DFT results

Σ9 (111)/(-1-15)[1-10] asymmetric tilt grain boundary in diamond-cubic C; r²SCAN (remark: the boundary was relaxed in a higher electronic state); distance of closest approach between C atoms 1.45 Å
an adlayer of atomic Cl on Al/Co-terminated CoAl(110), 0.91 nm² cell; rev-vdW-DF2 (remark: not checked against measurements; at best metastable in rev-vdW-DF2); mean reaction energy per adsorbate for forming the adlayer from Cl2(g), at 13.2 nm⁻² -1.41 eV
mono-H-terminated Si(111), one H per top-layer Si, etch step (*Si)GeI3 + HF(g) → *SiH + GeI3F(g) (HF breaking the last Ge-Si back bond), 1.15 nm² cell; r2SCAN+rVV10 (remark: this method missed its lab check on barriers); barrier height measured from the adsorbed state 2.30 eV; transition-state energy vs. reactants at infinite separation 2.03 eV; reverse activation barrier relative to the adsorbed products 2.18 eV
Ge(111) with each topmost Ge atom capped by a single H, band of the Ge-H stretch of GeH bonded to three Ge (one mode per cell) at the reacting site before the step Ge-H* + HfCl4 → Ge-HfCl3* + HCl, 1.2 nm² cell; rev-vdW-DF2 (remark: not checked against measurements); IR intensity per cell with the field normal to the surface 24 km/mol
reduced-density amorphous InGaZnO4 (ρ = 5.53 g cm⁻³), O atom (bonded to 2 In and 1 Ga at 1.84 to 2.15 Å), defect-free, quenched sample 6; LAK on r2SCAN geometries (remark: such values missed their lab check; a learned potential made the glass); ¹⁷O C_Q 4.47 MHz
HCl adsorbed on Al/Sc-terminated Al3Sc(111); rev-vdW-DF2 (remark: this method missed its lab check on binding energies; some starts fell apart, so it may be short-lived); G_ads (harmonic), 10 Pa, 200 °C 0.56 eV; G_ads (harmonic), 10 Pa, 300 °C 0.74 eV; G_ads (harmonic), 10 Pa, 400 °C 0.92 eV
hydroxyl-covered monoclinic HfO2(-111) with OH densities of 2.3 nm⁻² (terminal) and 2.3 nm⁻² (bridging), C atom (in C2H7N, which has no bond to the surface; bonded to 3 H and N; one of 2 alike) of reacted Zr(NMe2)4 (split into C6H18N3Zr (on Hf and O) and C2H7N (with H from the slab, with no bond to the surface)), coverage 0.76 per nm²; HSE06 ΔSCF on r2SCAN+rVV10 geometries (remark: not checked against measurements; other products may be lower); ΔEb(C 1s) vs. gas-phase Zr[N(CH3)2]4 (C bonded to 3 H and N) -0.20 eV
the gas-phase dissociative ionization e⁻ + Ir(C4H6) → Ir⁺ + 1,3-C4H6 + 2 e⁻, ligand: butadiene; ωB97M-V//ωB97X-D3(BJ) (remark: not checked against measurements; includes a large, rough spin-orbit shift; a ground state's spin is unsure); thermochemical threshold Eth(0 K) 10.86 eV
Y2Pd2In (P4/mbm), r2SCAN structure; r2SCAN with spin–orbit coupling; resistivity–mean free path product for transport along a, constant-λ approximation 23.3 ×10⁻¹⁶ Ω m²; ρ₀λ product along c (constant mean free path approximation) 14.7 ×10⁻¹⁶ Ω m²; ρ0λ from the directionally averaged conductivity in the constant-mean-free-path approximation 19.5 ×10⁻¹⁶ Ω m²
non-crystalline Ga-Zn oxide of metal composition Ga:Zn = 5:1, O atom (bonded to 2 Ga and 2 Zn; 3.36 Å from the defect) at an O vacancy (charge 0; the missing O was bonded to 3 Ga; nearest metals Ga at 1.5 Å, Ga at 1.9 Å, Ga at 2.5 Å, Ga at 3.1 Å and Ga at 3.5 Å); r²SCAN (remark: not checked against measurements; a learned potential made the glass; with the core hole its sign may differ); O 1s binding energy shift in the initial-state approximation, relative to the O mean in the pristine film 0.16 eV; initial-state chemical shift of the O 1s XPS binding energy from the same atom's defect-free value -0.32 eV
zirconium disilicide (ZrSi2) (Cmcm), off-center O on the Si site, the 4c Si site whose nearest neighbor is Si at 2.39 Å; r2SCAN + defect scattering theory (remark: not checked against measurements); orientationally averaged specific residual resistivity (dilute limit) 51.5 μΩ cm per at.%; a-axis residual resistivity per atomic percent in the dilute limit 37.5 μΩ cm per at.%; dρ_0,b/dc (c → 0) 77.5 μΩ cm per at.%; specific residual resistivity along the c axis (dilute limit) 39.4 μΩ cm per at.%
the gas-phase reaction InH2Ph → InH2 + Ph; a collision-limit estimate on PBE0-D3(BJ) (remark: not checked against measurements); upper-limit estimate of log10(k∞ / s⁻¹) at T = 200 °C -14.9; upper-limit estimate of log10(k∞ / s⁻¹) at T = 300 °C -9.2; upper-limit estimate of log10(k∞ / s⁻¹) at T = 400 °C -5.2
amorphous In2O3, O atom (bonded to 4 In; 3.22 Å from the defect) at interstitial H (charge -1; as H on metal; nearest metals In at 1.8 Å, In at 2.0 Å, In at 2.8 Å, In at 3.2 Å and In at 3.3 Å); r²SCAN (remark: such values missed their lab check; a learned potential made the glass; usually not the lowest form at this charge); ¹⁷O C_Q 1.78 MHz; EFG asymmetry parameter η 0.78
Ga2O3 with an amorphous structure, O atom (neighbours Ga at 1.86 Å (which has 4 O), Ga at 1.90 Å (4 O), Ga at 1.94 Å (5 O)), defect-free, quenched sample 4, 1 eV broadening, energy scale calibrated to ZnO's measured peak; LAK with a full core hole on r2SCAN geometries (remark: such values missed their lab check; a learned potential made the glass); O K-edge onset energy (σ = 0.25 Mb) 533.23 eV; O K-edge XAS centroid (528–548 eV) 538.36 eV; E_peak (O K-edge XAS, peak 1 of 2) 534.7 eV; O K-edge absorption peak energy (2nd of 2 peaks) 537.2 eV
ruthenium aluminide (RuAl) (Pm-3m), under a constant hydrostatic tension of 2 GPa, in tension along [111], other stresses relaxed, stress and strain counted from the hydrostatic state; r²SCAN (remark: run without spin, though a magnetic state lies lower at the highest stress; past the first instability in r2SCAN); strain perpendicular to both the pulling direction and [1-10] at 15% axial extension -3.6 %; strain perpendicular to both the pulling direction and [1-10] at 17.5% axial extension -4.2 %; strain perpendicular to both the pulling direction and [1-10] at 20% axial extension -4.8 %; strain perpendicular to both the pulling direction and [1-10] at 22.5% axial extension -5.4 %
clean (110) surface of molybdenum, reaction AlMe2(OiPr) → AlMe2* + OiPr* (AlMe2(OiPr) = isopropoxodimethylaluminium), 1.12 nm² cell, gas at 10 Pa; transition-state theory on optB88-vdW//r2SCAN+rVV10 (remark: r2SCAN+rVV10 missed its lab check on sticking probabilities; a lower path may exist; other bonds change too; with estimated vibrations); log10(k/s⁻¹) from the adsorbed state at 250 °C 7.6